First-principles data

Cd3HgS2Te2 (space group P3m1, No. 156) was studied in Stillinger-Weber (force field), where its polycrystalline shear modulus in the Voigt-Reuss-Hill approximation equals 23.59 GPa, its polycrystalline Young's modulus (Hill) equals 60.88 GPa, its C11 equals 76.19 GPa, its C12 equals 31.45 GPa, its C13 equals 32.31 GPa and its C33 equals 92.89 GPa. Within DFT-PBEsol, Cs2Pt3Se4 (space group Fmmm, No. 69) is found to have a bulk modulus K of 21 GPa. Within MS-B86bl, Y4In3GaSe2 (space group Pm) (+2.4% uniaxial strain along [010]) is found to have a volume per atom of 25 Å^3/atom. Within MACE-MPA-0+D3(BJ) (machine-learned potential), BCa3O3Sb (space group P63/mmc, No. 194) is found to have a volume per atom of 18 Å^3/atom. Within DFT (r2SCAN), InAl3Sb4 (space group Pmm2) is found to have a softest optical mode frequency at q = 0 (negative if unstable) of 48.60 1/cm. H2HfS2 (space group C2/m, No. 12) was studied in GW (G₀W₀@PBEsol), where its calculated band gap Eg equals 2.5 eV. Within Stillinger-Weber (force field), Hg7Se6Te (space group R3m) is found to have a softest optical mode frequency at q = 0 (negative if unstable) of 18.18 1/cm. SrCaLi2HfSe5 (space group Cm) was studied in DFT-PBEsol, where its electron effective mass m* equals 0.37 m_e. Nb2O8SrTi (space group C2/m, No. 12) was studied in hybrid DFT (HSE06), where its mass per unit volume equals 3.919 g/cm3, its average distance from each atom to its closest neighbor equals 1.892 Å, its unit-cell edge length a equals 9.061 Å, its unit-cell parameter b equals 5.864 Å, its lattice parameter c equals 7.166 Å and its lattice parameter β (conventional cell) equals 89.37 degrees. AuCu2Zr (space group Pmm2, No. 25) was studied in hybrid DFT (HSE06), where its density of states N(E) averaged over approximately EF ± 0.2 eV equals 0.454 states/eV per atom and its average Fermi velocity equals 5.470 10⁵ m/s. Within DFT-PBEsol, CCdHf2 (space group R3m, No. 160) is found to have an electrical resistivity at 300 K of 34 uOhm cm. Within DFT-PBEsol, CuO2P (space group I-42d, No. 122) (on the lattice of CuBO2) is found to have a softest optical mode frequency at q = 0 (negative if unstable) of -765.9 1/cm. TaTi2W5 (space group C2/m, No. 12) was studied in DFT (r2SCAN) (remark: without LO-TO splitting), where its highest Γ-point phonon frequency equals 296 1/cm. InGaAl4P6 (space group P3m1) was studied in DFT (r2SCAN), where its volume per atom equals 21 Å^3/atom. Pt8Ta (space group I4/mmm, No. 139) was studied in DFT-PBEsol (remark: without LO-TO splitting), where its highest Γ-point phonon frequency equals 180 1/cm. Within DFT-PBEsol, AlNbRhRu (space group I-4m2, No. 119) (on the lattice of NbRuNiAl) is found to have a density of states N(E) averaged over approximately EF ± 0.2 eV of 0.357 states/eV per atom and an average Fermi velocity of 5.709 10⁵ m/s. AgNa2NbO4 (space group I-42m, No. 121) was studied in MACE-MPA-0 (machine-learned potential), where its C44 equals 20.38 GPa, its polycrystalline Poisson's ratio ν (Hill average) equals 0.360, its speed of sound (longitudinal, polycrystalline) equals 4.140 km s⁻¹, its vt (polycrystal) equals 1.935 km s⁻¹ and its ΘD (elastic) equals 252.9 K. Hg4MgSTe4 (space group Imm2, No. 44) was studied in MACE-MPA-0 (machine-learned potential), where its softest optical mode frequency at q = 0 (negative if unstable) equals 18.68 1/cm. HfTe3 (space group P21/m, No. 11) was studied in r2SCAN+D3(BJ), where its volume per atom equals 29 Å^3/atom. GeS2Se6Sn3 (space group P3m1, No. 156) (+1.6% biaxial strain in the (0001) plane) was studied in rVV10, where its volume per atom equals 25 Å^3/atom. BNi2 (space group I4/mcm, No. 140) (+2% biaxial strain in the (001) plane, other dimensions held) was studied in LAK, where its density of states N(E) averaged over approximately EF ± 0.2 eV equals 0.635 states/eV per atom. Within PET-OMat-S (machine-learned potential), Cu2InSb (space group R-3m, No. 166) is found to have a softest optical mode frequency at q = 0 (negative if unstable) of 90.27 1/cm. Within DFT (r2SCAN), Ca6S5Se (space group C2/m, No. 12) (-2% uniaxial strain along [100]) is found to have a static dielectric constant of 11. AlAsGa2P2 (space group Imm2, No. 44) was studied in DFT-PBEsol, where its unit-cell edge length a equals 3.901 Å, its unit-cell parameter b equals 11.71 Å, its lattice parameter c equals 5.519 Å, its mass per unit volume equals 3.995 g/cm3 and its average distance from each atom to its closest neighbor equals 2.371 Å. PtTa5 (space group C2/m, No. 12) (+0.75% biaxial strain in the (100) plane) was studied in DFT-PBEsol (remark: without LO-TO splitting), where its highest Γ-point phonon frequency equals 184 1/cm. Ga6NP4As (space group R3) was studied in DFT (LDA), where its E_f equals -0.4 eV atom⁻¹. Within DFT-PBEsol, Al2CO (space group P-4m2, No. 115) is found to have a softest optical mode frequency at q = 0 (negative if unstable) of 299.6 1/cm. Within CAM-B3LYP, CdZnSc4O8 (space group F-43m) (on the lattice of CdZnIn4O8) is found to have a calculated lowest direct band-gap energy E_dir of 7.573 eV. Nb2SbTi (space group P42/mmc, No. 131) was studied in BEEF-vdW, where its calculated band gap Eg equals 0.0 eV. CrB-type SiY (-0.8% uniaxial strain along [100]) was studied in PET-OMat-S (machine-learned potential) (remark: without LO-TO splitting), where its highest Γ-point phonon frequency equals 332 1/cm. ordered HgTe0.25Se0.75 (space group Pm, No. 6) was studied in r2SCAN+D3(BJ), where its highest zone-center phonon frequency of the computed cell equals 188.9 1/cm and its ΔH_mix relative to HgSe (Pnma) and HgTe (Pnma) equals 6.960 meV per atom. CaRhZn5 (space group P4/mmm) was studied in hybrid DFT (HSE06), where its volume per atom equals 19 Å^3/atom.